First-principles data

Within r2SCAN, Y5Pb2O12 [C2/m] is found to have a calculated electronic band gap of 0.00 eV.
Within HSE06, Ir2RhCo4Ni [P4/mmm] is found to have a calculated electronic band gap of 0.00 eV.
Sc6Zr3SO2 [C2/m] (+2.25% shear strain between [001] and [010]) was studied in r2SCAN+SOC, where its calculated electronic band gap equals 0.00 eV.
Within PBEsol+DMFT, TiFeSi2 [Fm-3m] is found to have a calculated electronic band gap of 0.00 eV.
YScTaNbO8 [P2] (uniaxially strained by +3% along [100]) was studied in r2SCAN+rVV10, where its calculated electronic band gap equals 4.00 eV.
Within r2SCAN, WMo2Pt2 [I4mm] (in the WMo2Co2 lattice) is found to have a calculated electronic band gap of 0.00 eV.
Within HSEsol, Cu2SnP2 [P-3m1] is found to have a calculated electronic band gap of 0.00 eV.
InScN2 [Pmc21] was studied in PBE0, where its calculated electronic band gap equals 3.43 eV.
rock salt YSe [Fm-3m] (+1.6% [001] uniaxial strain, lateral dimensions fixed) was studied in HSE06, where its calculated electronic band gap equals 0.00 eV. Experimentally, unstrained YSe (Fm-3m) has a band gap of 0 eV (a metal, no gap).
Within DD-RSH-CAM, zinc blende BeS is found to have a calculated electronic band gap of 4.58 eV. Experiment gives it a band gap of 5.5 eV.
Within WC, cubic Laves phase NbCo2 (uniaxially strained by +3% along [001]) is found to have a calculated electronic band gap of 0.00 eV. In experiments on unstrained NbCo2 (MgCu2 type, Fd-3m), the band gap is 0 eV (a metal, no gap).
Within HSE06+D3(BJ), O [C2/m] (pressure: 3 GPa) is found to have a calculated electronic band gap of 1.77 eV.